First-principles data

Within PBEsol, ZrNi2Ge (zirconium nickel germanide) [P6_3/mmc, No. 194] (ε_biax = +0.8% in the (0001) plane) is found to have a calculated E_g of 0.0 eV.

Within HISS, the Np-Al-Ga compound NpAlGa [P3m1, No. 156] is found to have a calculated E_g of 0.0 eV.

Mg2Hg2S3Se [R3m] was studied in HSE06, where its calculated E_g equals 1.2 eV.

Within HSE06, Ga4B3Sb7 [R3, No. 146] is found to have a calculated E_g of 1.1 eV.

the W-Ni compound W6Ni7 [R-3m, No. 166] (ε_biax = +1% in the (0001) plane) was studied in r2SCAN, where its calculated E_g equals 0.0 eV.

CdPtSi (cadmium platinum silicide) [Pnma, No. 62] (lattice parameters set to MgPtSi values) was studied in TM, where its calculated E_g equals 0.0 eV.

W3NbS6Te2 [Imm2] was studied in HSE06+D3(BJ), where its calculated E_g equals 0.0 eV.

Within optPBE-vdW, C3S8 [P-1] (at 1.5 GPa) is found to have a calculated E_g of 1.3 eV.